When VSTe [No. 156] is calculated with HSE12s, the net magnetic moment is 0.48 μB per atom.

We ran GGA-PBEsol on Sc$_{2}$NbVO$_{7}$ [No. 8] and found that its net magnetic moment is 0.18 μB per atom.

We ran PBEsol+SOC on RbReCl$_{6}$ [No. 148] and found that its net magnetic moment is 0.23 μB per atom.

We ran MS1 on ScV$_{3}$O$_{4}$Cl$_{4}$ [No. 42] and found that its net magnetic moment is 0.50 μB per atom.

When V$_{2}$MoS$_{5}$Te [No. 156] (on the lattice of W2MoS5Te) is calculated with HISS, the net magnetic moment is 0.27 μB per atom.

We ran LDA+SOC on FePdPt$_{2}$ [No. 123] (-0.75% uniaxial strain along [110]) and found that its net magnetic moment is 1.01 μB per atom.

When Ni$_{3}$Zn [No. 123] is calculated with GGA-PBEsol, the net magnetic moment is 0.25 μB per atom.

We ran r²SCAN on LiCo$_{2}$Si [No. 225] (on the lattice of MnCo2Si) and found that its net magnetic moment is 0.00 μB per atom.

When Mn8N [Fm-3m] is calculated with HSE, the net magnetic moment is 3.91 μB per atom.

When Mn$_{3}$Pt$_{2}$ [No. 123] is calculated with WC (remark: not the ground state; doubtful), the net magnetic moment is 1.80 μB per atom.

When Fr2RhF5 [P4/mmm] is calculated with HSE, the net magnetic moment is 0.00 μB per atom.

We ran mBEEF on FeRh$_{2}$In [No. 166] (+2% biaxial strain in the (0001) plane, other dimensions held) (remark: not the ground state) and found that its net magnetic moment is 0.00 μB per atom.

When ZrMn$_{2}$O$_{6}$ [No. 162] (at 2.5 GPa) is calculated with LDA (remark: not the ground state), the net magnetic moment is 0.67 μB per atom.

When Ca$_{2}$FeO$_{3}$ [No. 71] is calculated with HSE, the net magnetic moment is 0.67 μB per atom.

We ran GGA-PBEsol on WRu$_{3}$Co$_{2}$ [No. 187] and found that its net magnetic moment is 0.38 μB per atom.

We ran GGA-PBEsol on Mg$_{4}$MnSe$_{2}$Te$_{3}$ [No. 44] (on the lattice of Cd4MnSe2Te3) and found that its net magnetic moment is 0.50 μB per atom.

When CmPt2 [Fd-3m] is calculated with PBEsol+SOC, the net magnetic moment is 2.20 μB per atom.

We ran HSE on MnPd$_{7}$ [No. 225] (remark: not the ground state) and found that its net magnetic moment is 0.86 μB per atom.

We ran LDA on LiSrCuF$_{6}$ [No. 149] and found that its net magnetic moment is 0.22 μB per atom.

We ran optB88-vdW on Co$_{3}$NiMn$_{4}$ [No. 229] and found that its net magnetic moment is 2.12 μB per atom.

We ran WC on Co4N [Pm-3m] and found that its net magnetic moment is 1.24 μB per atom.

When Sc2CoPd [P4/mmm] is calculated with HSE, the net magnetic moment is 0.19 μB per atom.

When FeTaO$_{4}$ [No. 22] is calculated with SOGGA11-X, the net magnetic moment is 0.00 μB per atom.

We ran PBEsol+SOC on Nb$_{2}$IrCo$_{3}$ [No. 166] (on the lattice of Zr2IrCo3) and found that its net magnetic moment is 0.34 μB per atom.

When BaVF$_{6}$ [No. 166] is calculated with r²SCAN, the net magnetic moment is 0.12 μB per atom.

We ran r2SCAN+rVV10 on BaMnSO [P21/m] and found that its net magnetic moment is 0.00 μB per atom.

When NiCN$_{2}$ [No. 63] is calculated with PBEsol+SOC, the net magnetic moment is 0.00 μB per atom.

When Ni$_{4}$Cu$_{3}$ [No. 146] is calculated with vdW-DF-cx, the net magnetic moment is 0.19 μB per atom.

We ran HSEsol on rhombohedral NiF$_{3}$ [No. 167] and found that its net magnetic moment is 0.25 μB per atom.

We ran GGA-PBEsol on Ni$_{5}$Sn [No. 65] and found that its net magnetic moment is 0.04 μB per atom.

We ran GGA-PBEsol on Co$_{2}$Ni$_{4}$AlGe$_{5}$ [No. 139] and found that its net magnetic moment is 0.07 μB per atom.

When Co$_{2}$MnFe [No. 123] is calculated with LDA, the net magnetic moment is 2.20 μB per atom.